When sphalerite-type GaN with Sc occupying 50% of the cation sublattice (stress-free, one quasi-random Ga24Sc24N48 cell) is calculated with DFT (LDA), the unit-cell dimension a is 4.630 Å.